## C6H6N2O2Te (P-1, triclinic), under an applied pressure of 2 GPa
r2SCAN+D3(BJ) results
remark: without LO-TO splitting
highest optical phonon frequency at Γ: 3463 cm⁻¹